Simulation summary

LiSrBi [P63/mmc] by DD-RSH-CAM -> computed VBM–CBM gap 1.00 eV
Hf6NiGa2 [P-62m] by HSE06 -> computed VBM–CBM gap 0.00 eV
Ca2ZnWO6 [I4/m] by PBEsol -> computed VBM–CBM gap 2.99 eV
LiCuIn2Te4 [I-42m] by PBE0-1/3 -> computed VBM–CBM gap 2.38 eV
ordered Rb0.5Cs0.5TlBr0.5Cl1.5 [Pm] by HSE06 -> computed VBM–CBM gap 4.20 eV
Mo3Te2SSe3 [Cm] by GW (G0W0 from HSE06) -> computed VBM–CBM gap 1.28 eV
HHgCl3 [P-1] by HSE06+D3 -> computed VBM–CBM gap 4.59 eV
Ba2LaNbO6 [R-3] by HSE06 -> computed VBM–CBM gap 4.68 eV